{"formula": "the gas-phase dissociative ionization e⁻ + MnCp(CO)2(NCMe) → MnCp(CO)(NCMe) + CO⁺ + 2 e⁻", "case": "NCMe: acetonitrile", "xc": "B2GP-PLYP-D3(BJ)//ωB97X-D3(BJ)", "remark": "not checked against measurements; the double hybrid and the other functionals disagree; a ground state's spin is unsure; spin-contaminated", "thermochemical threshold at 0 K [eV]": 17.11}
{"formula": "gas-phase ion-pair formation e⁻ + V(SiMe3)Cl3 → V(SiMe3)Cl2⁺ (rearranged) + Cl⁻ + e⁻", "xc": "B2GP-PLYP-D3(BJ)//ωB97X-D3(BJ)", "remark": "not checked against measurements; spin-contaminated", "thermochemical threshold at 0 K [eV]": 6.33}
{"formula": "the gas-phase dissociative electron attachment e⁻ + PdH(hfac) → PdH + hfac⁻", "case": "hfac: hexafluoroacetylacetonato", "xc": "B2GP-PLYP-D3(BJ)//ωB97X-D3(BJ)", "remark": "not checked against measurements", "thermochemical threshold at 0 K [eV]": -1.11}
{"formula": "gas-phase dissociative ionization e⁻ + Zr(NMe2) → Zr + NMe2⁺ (rearranged) + 2 e⁻", "xc": "r²SCAN-D4//ωB97X-D3(BJ)", "remark": "not checked against measurements; a ground state's spin is unsure; an atom's spin-orbit lowering may be too small", "thermochemical threshold at 0 K [eV]": 9.40}
{"formula": "gas-phase dissociative electron attachment e⁻ + MgCl(NEt2) → MgCl⁻ + NEt2", "xc": "CCSD(T)//ωB97X-D3(BJ)", "remark": "not checked against measurements", "thermochemical threshold at 0 K [eV]": 1.54}
{"formula": "gas-phase dissociative ionization e⁻ + Ti(OMe)4(NHMe2) → Ti(OMe)3(NHMe2) + OCH3⁺ (rearranged) + 2 e⁻", "xc": "PBE0-D3(BJ)//ωB97X-D3(BJ)", "remark": "not checked against measurements", "thermochemical threshold at 0 K [eV]": 11.03}
{"formula": "gas-phase ion-pair formation e⁻ + GaMe(OSiMe3) → GaMe⁺ + OSiMe3⁻ + e⁻", "xc": "CCSD(T)//ωB97X-D3(BJ)", "remark": "not checked against measurements", "thermochemical threshold at 0 K [eV]": 8.01}
{"formula": "the gas-phase dissociative electron attachment e⁻ + NbPhCl4 → NbCl4⁻ + Ph", "xc": "PBE0-D3(BJ)//ωB97X-D3(BJ)", "remark": "not checked against measurements", "thermochemical threshold at 0 K [eV]": -0.48}